the reaction Ni(CH3CH(CH2)CH3)(tmeda)Cl* → Ni(CH3C(CH2)CH3)(tmeda)Cl* + H* on Al-terminated Ni2Al3(10-11), tmeda: tetramethylethylenediamine / r²SCAN+rVV10//rev-vdW-DF2 (remark: this method puts whole depositions too far uphill; may include the slab's own magnetism; a pose with a barely broken bond is lower) / reaction energy relative to isolated adsorbed species, without coadsorbate interactions 0.00 eV